r2SCAN on HSE06 geometries gives interstitial Nb in diamond cubic Si (space group Fd-3m) (charge 0, spin 1/2, about C3v symmetry, nucleus: Si with 4 Si at 2.31 to 2.35 Å, 4.84 Å from the atom with the most spin) (remark: sensitive to the k-mesh; the isotropic part lacks core polarization) a ²⁹Si isotropic hyperfine coupling constant of -52.1 MHz and an anisotropic ²⁹Si hyperfine constant b (A∥ = a + 2b) of -4.95 MHz.